Calculated properties

- intermetallic LaMgAu2Ga2 (No. 164): r²SCAN states at Fermi level with spin-orbit coupling 0.46 per eV per atom
- niobium fluoride Nb2F5 (No. 229): r²SCAN magnetisation 0.042 T
- yttrium zirconium antimonide YZrSb (No. 129): r2SCAN+rVV10 states at the Fermi level per eV per atom of its element (Y 4d) 1.01, states at the Fermi level per eV per atom of its element (Zr 4d) 0.87, states at the Fermi level per eV per atom of its element (Sb 5s) 0.005, states at the Fermi level per eV per atom of its element (Sb 5p) 0.041
- ZrRh5As (P4/mmm): r²SCAN unscreened plasma energy of free electrons 4.71 eV, least unscreened plasma energy over polarisations 4.51 eV, lowest plasmon 21.48 eV, sunlight absorbed by an opaque piece 40 %, daylight through a 10 nm film 18 %, width of hyperbolic range 0.00 eV